When K2SrSnS4 (space group I-42m) is calculated with DD-PBE0, the theoretical lowest direct bandgap is 4.145 eV.

When Cd4Se3Te (space group P3m1) is calculated with HSE06, the theoretical lowest direct bandgap is 0.956 eV.

We ran HSE06 on Ga2AlP2As (space group I-4m2) (at 3 GPa) and found that its theoretical lowest direct bandgap is 2.336 eV.

We ran HSE06 on ordered Sn0.5Ge1.5O3 (space group R3) (at 0.5 GPa) and found that its theoretical lowest direct bandgap is 4.293 eV.